Formula & Symmetry & Case & Method & Remark & Result \\
\hline
InSb$_{3}$Te$_{6}$ & R3m, no. 160 & - & r²SCAN+rVV10 & - & modulus of rigidity 13 GPa; Young's modulus 34 GPa \\
Ag$_{2}$PdSe & Cmcm, no. 63 & - & RPBE & on (010) & areal double-layer capacitance C$_{dl}$ from DFT-RPBE 9.3 μF/cm²; RPBE potential of zero charge U$_{PZC}$ -0.30 V \\
Al$_{8}$In$_{3}$MoSb$_{12}$(010) surface & P1, no. 1 & - & r²SCAN+rVV10 & - & surface energy 0.77 J/m2 \\
Li2Al2Se3S & C2 & (11-1) surface & r²SCAN & - & surface energy 0.57 J/m2 \\
Fe$_{2}$GeSi & P4/mmm, no. 123 & H$_{\mathrm{i}}$ & GGA-PBEsol & - & binding energy for single-H insertion -1.36 eV; partial atomic volume of a single added H atom 4.2 Å^3; change in total magnetization of the cell upon insertion of one H atom 0.59 Bohr magnetons \\
Sr24Hf6O35Te & P1 & (011) surface & r²SCAN & - & surface energy 0.84 J/m2 \\
Zr$_{4}$Sr$_{3}$BaO$_{12}$ & I4mm, no. 107 & - & HSE & - & calculated energy band gap 4.80 eV \\
Fe4Ti2O9 & Cc & - & r²SCAN+U & - & O vacancy formation energy E$_{vac}$ at the surface 2.64 eV \\
AuK$_{3}$Te & Cmcm, no. 63 & - & HSE & - & calculated smallest direct gap 2.27 eV; calculated fundamental gap including spin–orbit effects 2.13 eV \\
CdMg$_{3}$Te$_{4}$(100) surface & P$\bar{4}$m2, no. 115 & atoms: as cut & band alignment in G0W0 (on r²SCAN's bands) & - & G0W0 ionization potential 6.20 eV; G0W0 electron affinity 2.81 eV \\
CdGa4As4S & R3m & - & evGW0 & - & calculated energy band gap 1.51 eV \\
ZnMnTeO6 & P-31c & - & r²SCAN & - & volumetric mass density 5.93 g/cc; formation energy with respect to competing phases -10 meV per atom; cohesive energy 4.18 eV atom⁻¹ \\
Cr2MnFeAl2 & P4mm & - & r²SCAN & - & volumetric mass density 5.44 g/cc; formation energy with respect to competing phases 124 meV per atom; cohesive energy 3.75 eV atom⁻¹; total DOS at the Fermi energy 0.44 per eV per atom \\
Bi$_{4}$K$_{4}$Cs(100) surface & C2/m, no. 12 & - & r²SCAN+rVV10 & - & surface energy 0.21 J/m2 \\
Y$_{3}$HfP$_{4}$O$_{16}$ & P1, no. 1 & - & r²SCAN & the magnetic order is undecided & total magnetic moment per atom 0.04 μ_B/atom \\
GaIn$_{2}$Cu$_{3}$Se$_{6}$ & C2, no. 5 & Co$_{\mathrm{Cu}}$ & r²SCAN, against HSE06's band edges & - & donor transition level below the conduction band minimum 0.09 eV; deepest defect transition level, from the nearer of the VBM and CBM 0.09 eV \\